According to r2SCAN+rVV10, the reaction Hf(acac)* + F* + Sn(acac)2(g) → Hf(acac)2* + SnF(acac)(g) at a top Hf atom (originally bonded to 5 F and 1 O) on amorphous HfO2 with 6.7 F/nm² (1.19 nm^2 surface supercell) (remark: not checked against measurements; a state may be metastable; crowded by its periodic images; one patch of a glass that a learned potential made; the surface is metastable, as it has a lower form) has a reaction energy of ligand uptake of -0.35 eV. At the RPBE//r2SCAN+rVV10 level, the reaction Al* + F* + C2H6(g) → Al(C2H5)* + HF(g) at a top Al atom (originally bonded to 2 O and 2 F) on amorphous Al2O3 with 7.2 F per nm² (1.11 nm² cell) (remark: not checked against measurements; one patch of a glass that a learned potential made; the surface is metastable, as it has a lower form) shows a reaction energy of ligand uptake of 2.06 eV. At the RPBE//r2SCAN+rVV10 level, the reaction Al* + F* + Sn(acac)2(g) → Al(acac)* + SnF(acac)(g) at the added Al atom (originally bonded to 5 F) on α-AlF3(01-12) decorated with a single added AlF3 unit (1.92 nm^2 surface supercell) (remark: not checked against measurements; a state may be metastable) shows a reaction energy of ligand uptake of -0.05 eV. According to r2SCAN+rVV10, the reaction Zr(C2H5)* + F* + C2H6(g) → Zr(C2H5)2* + HF(g) at a top Zr atom (originally bonded to 6 F) on β-ZrF4(100) surface (1.54 nm^2 surface supercell) (remark: not checked against measurements) has a reaction energy of ligand uptake of 2.77 eV.